Computed values

According to GFN1-xTB (tight binding), In3P2As [P3m1] has a cell volume per atom of 27.0 Å³ per atom.
According to DFT (r2SCAN), CoWP [Pnma] has a maximum distance from Co to its first-shell neighbors of 2.318 Å.
According to DFT (LDA), orthorhombic GeS [Pnma] (-1.5% biaxial strain in the (100) plane, other dimensions held) has a me* of 0.23 mₑ.
At the DFT (PBEsol) level, FeCo9 [P-6m2] (+3% [1-100] uniaxial strain) shows a magnetic moment per atom of 1.69 μ_B/atom.